Simulation summary

| crystal | theory | remark | result |
|---|---|---|---|
| amorphous Si85Y9Al6 oxynitride with 37% N | r2SCAN+rVV10 | a learned potential made the glass | volumetric mass density 2.889 g/cc; Young's modulus of elasticity 134 GPa; average coordination number of the cations 4.19; average bond length d_avg 1.773 Å; ΔE_f -2.25 eV per atom |
| Hf0.53Ta0.36Al0.11O2.125 glass | r2SCAN+rVV10 | a learned potential made the glass | volumetric mass density 8.188 g/cc; Young's modulus of elasticity 114 GPa; average coordination number of the cations 5.92; average bond length d_avg 2.037 Å; ΔE_f -3.38 eV per atom |
| Hf0.81Ti0.19O2 glass | r2SCAN with HSE06's shift | a learned potential made the glass | theoretical optical band gap (Tauc) 4.49 eV; refractive index at 633 nm 2.154 |
| B0.59Si0.41O1.705 glass | r2SCAN+rVV10 | a learned potential made the glass | volumetric mass density 1.997 g/cc; Young's modulus of elasticity 31.4 GPa; average coordination number of the cations 3.40; average bond length d_avg 1.487 Å; ΔE_f -2.71 eV per atom |
| MgSiTiOxNy glass (Mg:Si:Ti = 48:44:8, O:N = 83:17) | a learned potential | - | volumetric mass density 2.812 g/cc; number of atoms per unit volume 81.66 atoms/nm³; average coordination number of the cations 4.466 |
| amorphous Hf50Si50 oxynitride with 50% N | r2SCAN with HSE06's shift | a learned potential made the glass | theoretical optical band gap (Tauc) 3.75 eV; refractive index at 633 nm 2.153 |
| Sn0.8Zn0.12Al0.08O1.84 glass | r2SCAN | a learned potential made the glass | low-frequency dielectric constant 14.3 |
| SiAlBOxNy glass (Si:Al:B = 76:18:6, O:N = 54:46) | r2SCAN with HSE06's shift | a learned potential made the glass | theoretical optical band gap (Tauc) 5.33 eV; refractive index at 633 nm 1.752 |
| Ta0.58Ga0.19Ti0.16Nb0.07O2.23 glass | r2SCAN+rVV10 | a learned potential made the glass | volumetric mass density 6.507 g/cc; Young's modulus of elasticity 98.1 GPa; average coordination number of the cations 5.40; average bond length d_avg 1.947 Å; ΔE_f -2.90 eV per atom |
| Si0.89B0.11O1.945 glass | r2SCAN with HSE06's shift | a learned potential made the glass | theoretical optical band gap (Tauc) 8.13 eV; refractive index at 633 nm 1.454 |
| Ge0.36As0.21Se0.25S0.18 glass | r2SCAN | a learned potential made the glass | low-frequency dielectric constant 15.5 |
| Hf0.34Al0.33Zr0.33O1.835 glass | r2SCAN+rVV10 | a learned potential made the glass | volumetric mass density 6.356 g/cc; Young's modulus of elasticity 154 GPa; average coordination number of the cations 5.89; average bond length d_avg 2.038 Å; ΔE_f -3.54 eV per atom |
| Ge0.17Si0.24Se0.59 glass | r2SCAN | a learned potential made the glass | low-frequency dielectric constant 9.14 |
| amorphous Al80Mg20 oxynitride with 9% N | r2SCAN+rVV10 | a learned potential made the glass | volumetric mass density 3.024 g/cc; Young's modulus of elasticity 150 GPa; average coordination number of the cations 4.38; average bond length d_avg 1.848 Å; ΔE_f -2.98 eV per atom |
| Si0.35Se0.65 glass | r2SCAN with HSE06's shift | a learned potential made the glass | refractive index at 1550 nm 2.145 |
| Ge0.34Sb0.33Te0.33 glass | r2SCAN with HSE06's shift | a learned potential made the glass; this method failed a lab check: Tauc gap, between like materials | theoretical optical band gap (Tauc) 0.337 eV |
| Ge0.52Ta0.3Hf0.18O2.15 glass | r2SCAN with HSE06's shift | a learned potential made the glass | theoretical optical band gap (Tauc) 5.01 eV; refractive index at 633 nm 1.866 |
| Zr0.5Al0.27Si0.17Hf0.06O1.865 glass | r2SCAN with HSE06's shift | a learned potential made the glass | theoretical optical band gap (Tauc) 5.40 eV; refractive index at 633 nm 1.957 |
| Nb0.78Si0.22O2.39 glass | r2SCAN | a learned potential made the glass | low-frequency dielectric constant 16.7 |
| amorphous Ge30Sb13As12Te45 | r2SCAN | a learned potential made the glass | low-frequency dielectric constant 30.1 |
| amorphous La38Al30Hf17Nb15 oxide | r2SCAN with HSE06's shift | a learned potential made the glass | theoretical optical band gap (Tauc) 4.80 eV; refractive index at 633 nm 1.985 |
| Ge0.31As0.27Te0.344Se0.076 glass | r2SCAN+D3 | a learned potential made the glass | formation energy E_f 0.0573 eV per atom |
| Si0.58Ta0.28Y0.14O2.07 glass | r2SCAN | a learned potential made the glass | formation energy E_f -3.03 eV per atom |
| C-H-Si glass (30 at.% H and 5 at.% Si, balance C, density 2.568 g/cm³) | r2SCAN+rVV10 | a learned potential made the glass | Young's modulus of elasticity 337 GPa; mean coordination number ⟨r⟩ 3.66; average bond length d_avg 1.566 Å; ΔE_f 0.332 eV per atom; mean normal stress (positive in compression) 19 GPa |
| As0.47S0.53 glass | r2SCAN | a learned potential made the glass | low-frequency dielectric constant 10.3 |
| AlHfLaSiOxNy glass (Al:Hf:La:Si = 68:11:11:10, O:N = 83:17) | r2SCAN | a learned potential made the glass | low-frequency dielectric constant 11.1 |
| Si0.1Al0.07Te0.83O1.965 glass | r2SCAN+rVV10 | a learned potential made the glass | volumetric mass density 5.201 g/cc; Young's modulus of elasticity 49.3 GPa; average coordination number of the cations 4.11; average bond length d_avg 1.919 Å; ΔE_f -1.39 eV per atom |
| Si-H glass (5 at.% H, balance Si, density 2.312 g/cm³) | r2SCAN with HSE06's shift | a learned potential made the glass; this method failed a lab check: refractive index | refractive index at 633 nm 4.351 |
| amorphous W51Y20Pd17Al12 | r2SCAN | a learned potential made the glass | volumetric mass density 11.70 g/cc; mean coordination number ⟨r⟩ 12.2; average bond length d_avg 2.982 Å; ΔE_f 0.0172 eV per atom |
| amorphous Hf45Y31Zr24 oxynitride with 50% N | r2SCAN with HSE06's shift | a learned potential made the glass | theoretical optical band gap (Tauc) 3.23 eV; refractive index at 633 nm 2.454 |
| In0.07Sb0.3Te0.63 glass | r2SCAN+rVV10 | a learned potential made the glass | volumetric mass density 5.812 g/cc; Young's modulus of elasticity 20.8 GPa; mean coordination number ⟨r⟩ 2.71; average bond length d_avg 2.878 Å; ΔE_f -0.0475 eV per atom |
| AlBSiOxNy glass (Al:B:Si = 51:25:24, O:N = 81:19) | r2SCAN+rVV10 | a learned potential made the glass | volumetric mass density 2.642 g/cc; Young's modulus of elasticity 114 GPa; average coordination number of the cations 3.95; average bond length d_avg 1.701 Å; ΔE_f -2.57 eV per atom |